Crystal; Symmetry; Case; Method; Remark; Energy of substitution [eV]
GaAl3N2P2; Cm; S on the N site (next to 3 Al and 1 Ga), on 1 of 8 sublattice sites; HSE06; doubtful: it includes the strain energy of another functional's geometry; 0.13
Cs2PdH2; I4/mmm; Sr substituting for Cs, 1 in 10; r²SCAN+D3(BJ)+SOC; doubtful: it includes the strain energy of another functional's geometry; -0.24
LaAuS2; Pnnm; Cl on the S site, on 1 of 16 sublattice sites; WC; doubtful: it includes the strain energy of another functional's geometry; 0.42
LuCuPbSe3; Cmcm; Hf on the Lu site, on 1 of 6 sublattice sites; r²SCAN+rVV10; doubtful: it includes the strain energy of another functional's geometry; 1.99
orthorhombic Sb2S3; -; Na on the Sb site (3-fold site), on 1 of 16 sublattice sites; HSE06+D3(BJ); doubtful: it includes the strain energy of another functional's geometry; 0.33
RuCo2Ni2Al5; Cm; Zn on the Co site (14-fold site), on 1 of 6 sublattice sites; PBEsol; -; 1.16
Ti3Cu4Al; Pmm2; Zn on the Al site, on 1 of 4 sublattice sites; r²SCAN+SOC; doubtful: it includes the strain energy of another functional's geometry; 0.79
W2S3Se; P1; Cl on the S site (site 2 of 3), on 1 of 18 sublattice sites; HSE06+D3(BJ); -; 2.03
Nb5Se4; I4/m; Fe on the Nb site (7-fold site), on 1 of 15 sublattice sites; PET-OMat-S (machine-learned potential); -; 1.16
KHgC2N2I; Cmcm; Ba on the K site, on 1 of 6 sublattice sites; HSE06; doubtful; -0.37
TaAl; I41/amd; Ge on the Al site, on 1 of 18 sublattice sites; LDA; doubtful: it includes the strain energy of another functional's geometry; 0.04
Ba2ZnBi2; Cmc21; Se on the Bi site (8-fold site), on 1 of 12 sublattice sites; PET-MAD-S 1.6 (machine-learned potential); -; -2.08
D022 TaPd3; I4/mmm; Ir on the Ta site, on 1 of 9 sublattice sites; LDA; doubtful: it includes the strain energy of another functional's geometry; 2.33
Mg2CuGaSe4; I-42m; As on the Se site, on 1 of 20 sublattice sites; r²SCAN+D3(BJ)-ATM; doubtful: it includes the strain energy of another functional's geometry; 2.11
VSi2; P3212; Zn substituting for Si, 1 in 18; PBEsol; -; 1.14
La2Pd3ZnGe4; C222; In substituting for Ge (site 2 of 3), 1 in 12; SOGGA11; doubtful: it includes the strain energy of another functional's geometry; 0.46